Simulation summary

compound	space group	method	result
InBP2	R3m	PBE	atomic volume 19 Å³ per atom
rhombohedral AgCu3Al	No. 160	EAM (force field)	incompressibility 107 GPa